Computed values

crystal & system & theory & remark & result \\
\hline
CH3N(C)CHCHO* dissociation to CH3N(C)CHCO* + H* at the (0001) surface of cobalt & - & optB88-vdW//rev-vdW-DF2 & the same calculation in rev-vdW-DF2 missed its lab check & forward activation barrier from the adsorbed reactant 0.75 eV \\
ZnO & Rh_Zn defect, uncharged, 3 unpaired electrons per defect, mean over crystal directions & PBEsol (partly with r2SCAN force constants) + T-matrix and Boltzmann transport & the same calculation in r2SCAN missed its lab check; leaves out scattering by the defect's spin or reorientation & defect concentration giving Δκ_L/κ_L,0 = −10% at 300 K 8.1e+18 cm^-3; defect concentration giving Δκ_L/κ_L,0 = −50% at 300 K 2e+20 cm^-3 \\